| compound | space group | case | functional | remark | isotropic ⁷⁷Se hyperfine coupling constant [MHz] | ⁷⁷Se dipolar hyperfine constant T (A∥ = A_iso + 2T) [MHz] |
|---|---|---|---|---|---|---|
| ZB gallium(III) arsenide | - | Se_As–N_As, charge 0, spin 1/2, about Cs symmetry, nucleus: Se with 4 Ga at 2.53 to 2.70 Å, part of the defect, 2.7 Å from the atom with the most spin | DD-PBE0 on HSE06 geometries | this charge is never the stable one; the cell is far too small for this state; rough, as it's sensitive to the k-mesh; the isotropic part lacks core polarization | 38.6 | 5.49 |
| beta-Ga2O3 | C2/m | Se on O's site, charge +3, spin 1/2, on the O site with 3 Ga at a mean 1.91 Å, about C1 symmetry, nucleus: Se with 1 O at 1.78 Å and 3 Ga at 2.51 to 2.89 Å, part of the defect and with the most spin | r2SCAN on HSE06 geometries | this charge is never the stable one; the isotropic part lacks core polarization; in a test radical the isotropic part was over 25% off the all-electron value | 108 | 341 |